Calculated properties

compound; space group; system; theory; result
TaB; Fm-3m; -; PBE; "electronic density of states near the Fermi level (within about 0.2 eV) 0.190 states/eV per atom; average band velocity magnitude at EF 6.175 10⁵ m/s"
NbWMoSi6; Fmm2; biaxial ε∥ = +2.4%, (001) plane; PBEsol; "electronic density of states near the Fermi level (within about 0.2 eV) 0.299 states/eV per atom; energy difference ΔE with respect to the unstrained lattice 24.31 meV per atom; average of the two in-plane principal stresses (tension taken as positive) 11.38 GPa"
α-Hf; -; -; RPBE; "electronic density of states near the Fermi level (within about 0.2 eV) 0.777 states/eV per atom; average band velocity magnitude at EF 4.074 10⁵ m/s"
Ge3C; P3m1; -; PBEsol; electronic density of states near the Fermi level (within about 0.2 eV) 0.176 states/eV per atom
In3NPSb; P3m1; -; revPBE+D3(BJ); electronic density of states near the Fermi level (within about 0.2 eV) 0.189 states/eV per atom
B2 NiGa; Pm-3m; with the lattice vectors of NiAl; PBE; "electronic density of states near the Fermi level (within about 0.2 eV) 0.433 states/eV per atom; average band velocity magnitude at EF 7.308 10⁵ m/s; largest local magnetic moment (spin contribution) 0.000 Bohr magnetons"
MoZrTaS6; -; two-dimensional structure; WC; "electronic density of states near the Fermi level (within about 0.2 eV) 0.572 states/eV per atom; DOS spin polarization near EF 3.43 %; largest local magnetic moment (spin contribution) 0.427 Bohr magnetons"
ScTiCN; R3m; -; PBEsol; electronic density of states near the Fermi level (within about 0.2 eV) 0.114 states/eV per atom